First-principles data

## SrAg₃O₄ in Pm3̄n, #223
r²SCAN results
formation energy: -0.97 eV per atom

## PbFCl-type europium fluorobromide
r2SCAN+rVV10 results
formation energy: -3.32 eV per atom

## CrNiSi in Cmcm, #63
r²SCAN results
formation energy: -0.42 eV per atom

## FeW₂N₅ in C222₁, #20
r²SCAN results
formation energy: -0.14 eV per atom

## rock-salt sodium chloride in Fm3̄m, #225
r²SCAN results
formation energy: -2.10 eV per atom
experimental value: formation enthalpy -411.4 kJ/mol (298 K)

## Na2LiVO4 in Pc
r²SCAN results
formation energy: -2.42 eV per atom

## YOsCl in P4/nmm, #129, without spin polarization
GGA-PBE results
formation energy: -0.90 eV per atom

## Cs₃GaF₆ in Fm3̄m, #225
GGA-PBE results
formation energy: -2.77 eV per atom